First-principles data

- MeOH adsorbed on hydroxylated α-Al2O3(0001), with 15.3 bridging OH per nm², 0.73 intact molecules per nm²: RPBE-D3//r2SCAN+rVV10 (remark: not checked against measurements) adsorption energy (negative if bound) -0.67 eV
- RuCp2 adsorbed on amorphous SiO2 with 4.1 F per nm², coverage 0.69 per nm², intact: RPBE-D3//r2SCAN+rVV10 (remark: not checked against measurements; one small patch, and a learned potential made the glass; the surface is metastable, as it has a lower form) adsorption energy (negative if bound) -0.57 eV